DFT-r2SCAN run on HfO₈Ta₂Zr (Pm, no. 6) finished: mean bond length between the Ta site and its 5 nearest neighbours = 2.077 Å